First-principles data

With DFT-r2SCAN, we obtain for tetragonal La$_2$RhGa$_4$Sn$_2$ (I4/mmm) a reflectance at 450 nm of 55 %, a reflectance at 550 nm of 53 %, a reflectance at 633 nm of 56 % and a reflectance at 650 nm of 56 %.

Calculations on AgTaS3 (Cmcm) with DFT-r2SCAN yield a compression modulus of 93 GPa.

Calculations on tetragonal Y$_5$Si$_4$ (P4$_1$2$_1$2) with DFT-r2SCAN yield a Bader partial charge averaged over Y sites of 1.53 e and a Bader partial charge averaged over Si sites of -1.92 e.

With DFT-r2SCAN, we obtain for Nb3Al3N (Fd-3m) a mean atomic volume of 14 Å³ per atom.

With r²SCAN+SOC, we obtain for C10H10BrF6N2P (P21/c) a spin splitting ΔE$_{VB}$ of 0.00 meV, a valence-band spin-splitting coefficient α of 0.00 eV Å, a spin-orbit-induced spin splitting in the conduction band of 0.00 meV and a conduction-band spin-splitting constant α of 0.00 eV Å.

With DFT-r2SCAN, we obtain for orthorhombic FeGeOS (P2$_1$2$_1$2$_1$) a computed derivative of the smallest direct gap with respect to ln V of 1.21 eV, a d ln M/d ln V of 0.18 and a bulk modulus B of 45.5 GPa.

Calculations on tetragonal CaYMgAg (P4mm) with DFT-r2SCAN yield a density of states at the Fermi level of 0.65 per eV per atom.

With r²SCAN+U+rVV10, we obtain for CdMnH2F8 (C2/m) an electric field gradient (EFG) V$_{zz}$ at hydrogen nuclei of 2.34 ×10²¹ V/m², an asymmetry parameter of the electric field gradient at H of 0.06, a H quadrupolar coupling constant C$_Q$ (absolute value) of 0.162 MHz and a max. NQR freq. (H) of 0.124 MHz.

With DFT-r2SCAN, we obtain for orthorhombic Cu$_4$Se$_3$Br (Pmn2$_1$) a Cu 3d partial density of states at the Fermi level per eV per Cu atom of 0.51, a Se 4p partial density of states at the Fermi level per eV per Se atom of 0.90 and a Br 4p partial density of states at the Fermi level per eV per Br atom of 0.21.

With r²SCAN+rVV10, we obtain for monoclinic Sc$_6$Bi$_2$Sb$_3$Te (C2/m) a tellurium 5p occupation number per atom of 4.7 and a centroid of the occupied Te 5p PDOS (E$_F$ = 0) of -4.19 eV.

With DFT-r2SCAN, we obtain for Ca2IrSn2 (C2/m) a density of states at the Fermi level of 0.53 per eV per atom.

With DFT-r2SCAN, we obtain for monoclinic Na$_3$Cd$_2$OsO$_6$ (C2/m) a computed electronic band gap of 1.3 eV.

With r²SCAN+rVV10, we obtain for triclinic AgPS$_4$ (P$\bar{1}$) a mean atomic volume of 26 Å³ per atom.

With r²SCAN+SOC, we obtain for TiNbCo2 (P4/mmm) a MAE density of -0.050 MJ/m³, a MCA energy of -0.0087 meV per magnetic atom and a spin magnetisation of 0.61 T.

Calculations on orthorhombic VIrPd$_2$ (Ama2) with DFT-r2SCAN yield an average atomic basin volume of vanadium from Bader analysis of 9.3 Å^3, an average atomic basin volume of iridium from Bader analysis of 17.1 Å^3 and an average atomic basin volume of palladium from Bader analysis of 15.1 Å^3.

With r²SCAN+rVV10, we obtain for monoclinic ordered Cs$_{0.5}$K$_{0.5}$SH (Pm) a DOS effective mass m$_d$* of the conduction band of 0.45 m_e, a 300 K effective density of conduction-band states N$_C$ of 7.7e+18 cm^-3, an energy separation to the next conduction band of 0.30 eV, an effective hole mass of 1.7 m_e, a density of states effective mass of holes of 3.3 m_e and a N$_V$ (300 K) of 1.5e+20 cm^-3.

Calculations on rhombohedral Ba$_2$CaPt$_7$B$_2$ (R$\bar{3}$m) with DFT-r2SCAN yield a density of states at the Fermi level with spin-orbit coupling of 0.18 per eV per atom.

Calculations on orthorhombic TlY$_2$PuO$_8$ (Cmmm) with DFT-r2SCAN yield a formation energy relative to the convex hull of 91 meV atom⁻¹, a cohesive energy per atom of 5.67 eV atom⁻¹, a ρ$_{calc}$ of 7.15 g cm⁻³ and a ΔH$_f$ (incl. SOC) of -2.697 eV atom⁻¹.

With DFT-r2SCAN, we obtain for perovskite SmRhO$_3$ a compression modulus of 205 GPa.

Calculations on CsPaH2Cl8 (P-1) with r²SCAN+rVV10 shifted to the HSE06 gap yield an E$_{onset}$ (direct absorption, α = 1/μm) of 4.52 eV, a computed E$_{onset}$ − E$_g$ of 0.27 eV, an E$_{onset}$ (direct absorption, α = 10/μm) of 4.61 eV, an α$_{direct}$ at λ = 589 nm of 0.00 per μm and an ideal solar conversion efficiency of a 0.5 micron thick PV cell without phonon-assisted absorption of 0.0 %.

With DFT-r2SCAN, we obtain for VSiAs (P4/nmm) a plasma frequency of 1.91 eV, a Fermi velocity v$_F$ (rms) of 3.55 ×10⁵ m/s, a resistivity–mean free path product (ρλ) of 50.7 ×10⁻¹⁶ Ω m², a minimum plasma frequency of 1.72 eV, a highest plasma frequency ω$_p$ in any direction of 2.00 eV and a ρλ along the most favorable axis of 45.5 ×10⁻¹⁶ Ω m².

Calculations on C4H5CdClN2O3 (P21/c) with DFT-HSE06 yield a computed E$_g$^dir of 5.35 eV and a computed energy gap including spin-orbit interaction of 5.35 eV.

With DFT-r2SCAN, we obtain for rhombohedral TlInS$_2$ (R$\bar{3}$m) an elastic shear modulus of 25.6 GPa, a Young's modulus E of 66.4 GPa, a transverse contraction ratio of 0.30, a ρ$_{calc}$ of 6.56 g cm⁻³, a bulk modulus B of 54.1 GPa and a universal anisotropy index A^U of 0.27.

With r²SCAN+rVV10, we obtain for monoclinic C$_{12}$H$_{14}$Br$_2$SiZr (C2/c) a valence-band separation E$_{v1}$ − E$_{v2}$ of 0.01 eV.

With r²SCAN+U, we obtain for monoclinic AgNiCo$_3$O$_8$ (C2/m) a maximum local spin magnetic moment μ$_{spin}$ within a sphere of 1.04 Bohr magnetons.

Calculations on NpSi (Pnma) with DFT-r2SCAN yield a ΔE$_f$ of -0.6 eV atom⁻¹.

With DFT-r2SCAN, we obtain for orthorhombic LaHfNi$_2$Al$_4$ (Amm2) a width of the hyperbolic frequency range of 0.00 eV and a mean interband ε″ (800–2500 nm) of 33.

With DFT-r2SCAN, we obtain for orthorhombic YAlO$_3$ (Pmc2$_1$) a conduction-band effective mass along c of 0.62 m_e, a m$_e$*[100] of 0.90 m_e and an electron m* (∥ b) of 5.2 m_e.

Calculations on KRaY(BO3)2 (R3m) with DFT-r2SCAN yield an electric field gradient (EFG) V$_{zz}$ at yttrium nuclei of -1.14 ×10²¹ V/m² and an asymmetry parameter of the electric field gradient at Y of 0.00.

Calculations on orthorhombic MgB$_4$ (Pnma) with r²SCAN+SOC yield a r²SCAN energy gap with spin-orbit interaction of 0.44 eV.

Calculations on triclinic C$_3$H$_{10}$CaCl$_2$N$_2$O$_4$ (P$\bar{1}$) with r²SCAN+rVV10 yield a stiffness coefficient c$_{11}$ of 31.9 GPa, a stiffness coefficient c$_{12}$ of 17.9 GPa, a stiffness coefficient c$_{13}$ of 15.5 GPa, a stiffness coefficient c$_{22}$ of 24.4 GPa, a stiffness coefficient c$_{23}$ of 17.4 GPa and a stiffness coefficient c$_{33}$ of 48.6 GPa.

With DFT-r2SCAN, we obtain for defect chalcopyrite ZnGa2S4 (I-4) a valence-band separation E$_{v1}$ − E$_{v2}$ of 0.00 eV.